{"formula": "Ba3O2Te", "sg": "I4/mmm", "xc": "DD-r2SCANH with spin-orbit coupling", "Eg^dir − Eg (DD-r2SCANH) [eV]": 0.02}
{"formula": "normal spinel magnesium orthostannate", "xc": "DD-r2SCANH with spin-orbit coupling", "Eg^dir − Eg (DD-r2SCANH) [eV]": 0.00}